Calculated properties

Task: estimate the transition-state theory on ωB97M-V//r2SCAN+rVV10 result for the reaction C3H7Cl2Si* + H* → C3H8 + Cl2Si* at a full inhibitor layer of trichloro(propyl)silane (bound by Si(nPr)Cl3 + H* → SiC3H7Cl2* + HCl; 2.6 per nm²) on amorphous Si3N4 surface with 4.3 NH2 nm⁻² and 4.3 NH nm⁻² (in-plane cell area 1.16 nm²) (remark: r2SCAN+rVV10 missed its lab check on layers' densities and losses; its edge-sharing tetrahedra may be unusually reactive; one patch of a glass that a learned potential made; the slab has a lower form; with estimated vibrations).
Answer: log10 of the forward rate constant in s⁻¹ at 250 °C -20.0

Q: What does r2SCAN-D4//ωB97X-D3(BJ) give for the bimolecular gas-phase abstraction step CH3 + Al(C2H5)3 → CH4 + Al(C2H4)(C2H5)2 (remark: the same calculation in ωB97M-V missed its lab check on activation energies)?
A: The doublet TS enthalpy relative to isolated reactants (T = 298 K) is 25.1 kJ mol⁻¹.

Q: What does B2GP-PLYP-D3(BJ)//ωB97X-D3(BJ) give for gaseous SeCl4 (name: selenium tetrachloride)?
A: The AEA is 3.67 eV.

Task: estimate the RPBE//PBE0-D3(BJ) result for the gas-phase reaction NbOCl3 → NbCl3 + O (remark: not checked against measurements).
Answer: reaction enthalpy at 298 K 746.6 kJ mol⁻¹

Task: estimate the r2SCAN+rVV10 with spin–orbit coupling result for Na adsorbed on free-standing monolayer 1T-SnS2 (remark: a shallow level, mostly set by the cell's size; depends on the cell's size; such values missed their lab check).
Answer: charge-state transition level (+/0) referenced to the VBM 1.57 eV, charge-state transition level (+/0) under the CBM 0.38 eV and ε(+1/0) vs. vacuum -5.54 eV

Q: What does scalar-relativistic r2SCAN give for a pair of neutral Mn and Mo atoms in vacuum (lowest-energy spin-unrestricted solution found)?
A: The ⟨S²⟩ at 2 Å is 3.87 and the ⟨S²⟩ at 2.2 Å is 4.61.

Q: What does harmonic transition-state theory on RPBE//rev-vdW-DF2 give for the reaction CH3NH* → CH3* + NH* on Al-terminated Al3Ta(110) (remark: the program warned about an electronic state)?
A: The log10 of the forward rate coefficient in s⁻¹ at 200 °C is -6.9, the log10 of the forward rate coefficient in s⁻¹ at 300 °C is -3.2, the log10 of the forward rate coefficient in s⁻¹ at 400 °C is -0.5 and the lg(k_rev/s⁻¹) at 300 °C, site-normalised, unit coverages is -6.8.

Task: estimate the r2SCAN+rVV10 on rev-vdW-DF2 geometries result for an ordered monolayer of the sulfonic acid C4H10O3S (R-SO3H → RSO3* + H*, R = butyl, H* on a surface anion) on bare monoclinic WO3(001) (3.69 molecules per nm², 2 per cell) (remark: not checked against measurements; protons moved, so the layer isn't quite the equation's product).
Answer: monolayer formation energy per molecule from the uncoated substrate and the vapor (negative values favorable) -1.70 eV

Task: estimate the r2SCAN-D4//ωB97X-D3(BJ) result for the gas-phase dissociative electron attachment e⁻ + Nb(O)Me → NbO⁻ + CH3 (remark: not checked against measurements).
Answer: thermochemical onset at 0 K 1.58 eV

Q: What does rev-vdW-DF2 give for the reaction Si2Cl6* → 2 SiCl3* on Si-terminated hexagonal MoSi2(10-11) (remark: not checked against measurements)?
A: The surface reaction energy ΔE, each adsorbate in its own cell is -0.83 eV.

Q: What does RPBE ΔSCF on r2SCAN+rVV10 geometries give for an F atom (in F5Mo; bonded to Mo) of reacted MoF6 (split into F5Mo (on Al and Ru) and F (on Al and Ru)) on bare RuAl(110) (coverage 1.00 per nm²) (remark: its lab check passed, but had no case like this; other products may be lower)?
A: The F 1s binding energy (referenced to the Fermi level, calibrated to one measured line) is 684.22 eV.

Task: estimate the rev-vdW-DF2 result for I atom adsorbed on Rh(111) at an I precoverage of 6.0 nm⁻² (slab cell with a surface area of 1.01 nm²).
Answer: q_Bader(ads) -0.23 e, ΔΦ (after minus before adsorption) 0.14 eV and highest harmonic wavenumber of the adsorbate 112 cm^-1

Q: What does r2SCAN with a full core hole give for an O atom (neighbours Ga at 1.96 Å (which has 5 O), In at 2.07 Å (5 O), In at 2.12 Å (6 O); 3.97 Å from the defect) at an O vacancy (charge 0; the missing O was bonded to 2 Ga and 1 Zn; nearest metals Zn at 1.6 Å, Ga at 1.6 Å, Ga at 1.6 Å, Ga at 3.1 Å and Ga at 3.3 Å) in amorphous multicomponent oxide with In, Ga and Zn cations in a mole ratio of 1:2:1 (broadened by 1 eV, energy scale aligned to the experimental peak of ZnO) (remark: such values missed their lab check; a learned potential made the glass)?
A: The energy position of peak 5 of 5 in the O K-edge X-ray absorption near-edge structure is 546.1 eV.

Q: What does r²SCAN give for the N(Si) defect in zinc blende Si0.5Ge0.5 (ordered compound, not a random alloy, M_tot(q = 0) = 1 μB, M_tot(q = -1) = 0 μB, q = -1 in a local, not global, energy minimum) (remark: the same atoms are lower as another defect; such energies were too low in their lab check)?
A: The vertical emission energy for radiative capture of an electron by the defect in charge state 0 is 0.15 eV, the vertical optical transition energy for electron ionization at q = -1 is 0.22 eV, the vertical emission energy for radiative hole capture at charge state -1 is 0.56 eV and the vertical photoionization energy for hole emission from charge state 0 is 0.62 eV.

Task: estimate the B2GP-PLYP-D3(BJ)//ωB97X-D3(BJ) result for the gas-phase dissociation GeCl(NH2)3 → GeCl(NH2)2 + NH2 (remark: not checked against measurements).
Answer: BDE at 0 K 3.69 eV

Task: estimate the r2SCAN + Boltzmann transport result for face-centered cubic Cu(110) with one adsorbed S atom in each surface cell (in-plane cell area 108 Å²) (remark: this method missed its lab check).
Answer: 1 - p (0 for a specular surface) 0.418, surface-scattering contribution to the resistivity–thickness product per surface, thick-film limit, averaged over current directions 5.50 μΩ cm nm, Δρ·d per surface, thick-film limit, I ∥ [1-10] 4.74 μΩ cm nm, Δρ·d per surface, thick-film limit, I ∥ [001] 6.27 μΩ cm nm, cross section for diffuse scattering per defect 33.5 Å² and defect-induced increase in the resistivity-thickness product, scaled to a defect density of 1 nm⁻² 4.40 μΩ cm nm

Task: estimate the rev-vdW-DF2 result for Ta(NH3)I4* on the N-terminated ε-TaN(10-11) surface (remark: some starts fell apart, so it may be short-lived).
Answer: shortest Ta-N distance (adsorbate Ta, surface N) 2.02 Å, minimum Ta-Ta bond length between adsorbate and surface 3.05 Å, shortest I-Ta distance (adsorbate I, surface Ta) 2.82 Å, r_max(Ta–I), adsorbate-internal bonds 3.09 Å, Ta–N bond distance in the adsorbate 2.33 Å and N–H bond distance in the adsorbate 1.03 Å

Task: estimate the HSE06 (partly with r2SCAN force constants) + T-matrix and Boltzmann transport result for the C(B) defect in cubic BAs [#216] (charge-neutral paramagnetic centers with 1 unpaired electron, N_def = 1×10^20 cm^-3) (remark: the same calculation in r2SCAN missed its lab check; leaves out scattering by the defect's spin or reorientation; rough, as its electronic state depends on the k-points; the force constants are rough).
Answer: phonon thermal conductivity at room temperature with mean free paths limited to 20 nm by boundary scattering 21.6 W m-1 K-1, phonon thermal conductivity at room temperature with mean free paths limited to 100 nm by boundary scattering 68.0 W m-1 K-1 and phonon thermal conductivity at room temperature with mean free paths limited to 1000 nm by boundary scattering 160 W m-1 K-1

Q: What does r2SCAN+rVV10 give for an N atom (bonded to 2 N, and to Ru of the surface) of intact adsorbed benzotriazole on bare Ru(0001) (coverage 0.99 per nm²)?
A: The shortest N–N bond is 1.37 Å, the longest N-N bond distance is 1.50 Å, the r(N_ads–Ru_surf) is 2.11 Å and the vertical offset Δz from the highest non-H atom of the pre-adsorption surface is 2.0 Å.

Task: estimate the r²SCAN result for interstitial Ge (Ge(i)) diffusion in CoSi2 [#225].
Answer: Q_Bader(Ge), lowest-energy state -0.70 e, m_Ge, lowest-energy state 0.0 μ_B, defect-induced volume change upon relaxation, lowest-energy state 14.5 Å^3, closest Ge-Co contact in the lowest-energy structure 2.40 Å and closest Ge-Si contact in the lowest-energy structure 2.47 Å

Q: What does r²SCAN give for an O atom (of a hydroxyl; neighbours Zn at 1.94 Å (which has 5 O), In at 2.41 Å (5 O); H at 0.971 Å; 0.97 Å from the defect) at interstitial H (charge -1; as a hydroxyl; nearest metals Zn at 2.3 Å, Ga at 2.3 Å, In at 2.5 Å, Ga at 2.8 Å and In at 2.8 Å) in amorphous InGaZnO4 (cooled at 3 K/ps) (remark: such values missed their lab check; a learned potential made the glass; it may ionize in a larger cell; metals trap two of the electrons, and in HSE06 such forms are almost never as stable as charge +1)?
A: The ¹⁷O C_Q is 5.55 MHz and the quadrupolar asymmetry parameter η_Q is 0.79.

Q: What does RPBE + Boltzmann transport with electron-phonon scattering give for LiPdAl2 [#225] (remark: the same calculation in r2SCAN missed its lab check on Hall coefficients for a constant mean free path)?
A: The ordinary Hall coefficient R_0 in the weak-field limit at 295 K (negative for electron-like carriers) is 1.62 ×10⁻¹⁰ m³/C and the μ_Hall (T = 295 K, e-ph scattering only) is 25 cm² V⁻¹ s⁻¹.

Task: estimate the RPBE//rev-vdW-DF2 result for the CH3Cl/Mo(321) adsorption system (remark: the same calculation in rev-vdW-DF2 missed its lab check on binding energies).
Answer: harmonic Gibbs free energy of adsorption at 10 Pa and 200 °C 0.84 eV, harmonic Gibbs free energy of adsorption at 10 Pa and 300 °C 1.06 eV and harmonic Gibbs free energy of adsorption at 10 Pa and 400 °C 1.28 eV

Q: What does ωB97M-V//ωB97X-D3(BJ) give for the gas-phase dissociative electron attachment e⁻ + SiO(OH) → SiO⁻ + OH (remark: not checked against measurements)?
A: The thermochemical onset at 0 K is 2.48 eV.